{"compound": "TiVB2", "space_group": "Amm2", "method": "r2SCAN", "net magnetization [Bohr magnetons per atom]": 0.00}